Calculated properties

1. CoScP (space group Pnma), point defect H_i^{0}, 24-atom simulation cell: GGA-PBEsol electronic density of states near the Fermi level (within about 0.4 eV) 0.639 states/eV per atom
2. SnGe4 (space group I41/a): OFR2 electronic density of states near the Fermi level (within about 0.4 eV) 0.036 states/eV per atom